## Si2N2O (space group Cmc21), F on O's site next to P on Si's site, charge +1, spin 1/2, about C1 symmetry, nucleus: F with 1 Si at 1.60 Å, part of the defect, 2.86 Å from the atom with the most spin
HSE06 results
remark: in a test radical the isotropic part was over 25% off the all-electron value
¹⁹F isotropic hyperfine interaction A_iso: 3.38 MHz
anisotropic hf coupling A_aniso of ¹⁹F (A∥ = A_iso + 2A_aniso): 1.15 MHz

## HfO2 (space group Pca21), F on O's site next to interstitial H, charge -1, spin 1/2, on the O site with 3 Hf at a mean 2.10 Å, about C1 symmetry, nucleus: F with 1 H at 2.09 Å and 4 Hf at 2.09 to 2.67 Å, part of the defect, 2.54 Å from the atom with the most spin
PBEsol on HSE06 geometries results
remark: this charge is never the stable one; the electron may be partly the host's own; in a test radical the isotropic part was over 25% off the all-electron value
¹⁹F isotropic hyperfine interaction A_iso: 51.9 MHz
anisotropic hf coupling A_aniso of ¹⁹F (A∥ = A_iso + 2A_aniso): 19.1 MHz